DFT results

| Compound | Space group | Functional | Transverse sound velocity vt of the polycrystalline aggregate [km s⁻¹] | Debye temperature from elastic constants [K] |
|---|---|---|---|---|
| Mg2Cd2Te3Se | C2, #5 | MACE-MPA-0 (machine-learned potential) | 1.687 | 174.6 |
| Co6NiAgCu4 | Cm | EAM (force field) | 2.335 | 341.2 |
| SrCaIn2Al2Te4Se4 | P2, #3 | PET-MAD-S 1.6+D3(BJ) (machine-learned potential) | 1.843 | 195.3 |
| AlGaSb2O8 | Cm | MACE-MPA-0+D3(BJ) (machine-learned potential) | 3.512 | 508.0 |
| Sc3AgZn8 | P3m1, #156 | PET-OMat-S (machine-learned potential) | 2.381 | 309.8 |
| Bi4Y3InO12 | P1, #1 | MACE-MPA-0 (machine-learned potential) | 2.319 | 308.0 |
| Sr4Zn2As2BiSb | Cm, #8 | PET-OMat-S+D3(BJ) (machine-learned potential) | 2.203 | 234.5 |
| Na4NiPtSe4 | Cm, #8 | MACE-MPA-0 (machine-learned potential) | 1.584 | 187.9 |
| LiZnCdGaSe4 | I-4, #82 | r²SCAN | 2.069 | 237.4 |
| BaSr2Y3Ag3In3 | Imm2, #44 | PET-OMAD-S (machine-learned potential) | 1.331 | 147.9 |
| ordered Mo1.5W0.5S3 | Pm, #6 | SevenNet-l3i5 (machine-learned potential) | 2.470 | 321.4 |
| Ba6ZnHg2In3 | Immm | MACE-MPA-0 (machine-learned potential) | 1.668 | 164.1 |
| Hf4Ta4Ga3Si | P2, #3 | PET-OMat-S (machine-learned potential) | 2.568 | 323.8 |
| TaMo5Ir6 | Pmm2, #25 | MACE-MPA-0 (machine-learned potential) | 3.071 | 411.9 |
| Ni7PdAu6Al2 | C2, #5 | EAM (force field) | 1.713 | 236.5 |
| Ba3Be3As2PH3 | R3, #146 | GGA-PBEsol | 3.049 | 385.5 |